rock-salt lanthanum arsenide in Fm-3m, -1% biaxial strain parallel to (110)
functional: PBE
E_strain: 2.566 meV atom⁻¹
average in-plane stress (σxx + σyy)/2 (tensile > 0): -1.320 GPa

anatase-type stannic oxide, uniaxial [110] strain of -3%, laterally clamped
functional: PBEsol
E_strain: 9.510 meV atom⁻¹
uniaxial stress (+ tensile, − compressive): -7.094 GPa

magnesium zinc oxide (Mg4Zn3O7) in R-3m, uniaxial strain ε = +1.5% along [0001]
functional: rigid-ion Morse (force field)
E_strain: 1.831 meV atom⁻¹
uniaxial stress (+ tensile, − compressive): 4.226 GPa

yttrium scandium nitride (Y2Sc3N5) in C2/m, uniaxial strain ε = +0.8% along [100]
functional: MACE-MPA-0 (machine-learned potential)
E_strain: 0.953 meV atom⁻¹
uniaxial stress (+ tensile, − compressive): 2.965 GPa

orthorhombic zinc monoantimonide, uniaxial strain ε = +2% along [100]
functional: r2SCAN+rVV10
E_strain: 2.427 meV atom⁻¹
uniaxial stress (+ tensile, − compressive): 1.589 GPa

Ru2Rh3CoAl6 in Pmmm, -3% uniaxial strain along [001]
functional: MACE-MPA-0 (machine-learned potential)
E_strain: 11.61 meV atom⁻¹
uniaxial stress (+ tensile, − compressive): -9.261 GPa

In6PAs3Sb2 in P3m1, -2.4% biaxial strain parallel to (0001)
functional: r2SCAN
remark: doubtful
E_strain: 9.268 meV atom⁻¹

lithium tantalum niobium oxide (Li2TaNbO6) in Pmm2, shear strain of +1.2% between the [010] and [001] directions
functional: CHGNet 0.3.0 (machine-learned potential)
E_strain: 0.149 meV atom⁻¹
stress in shear: 0.319 GPa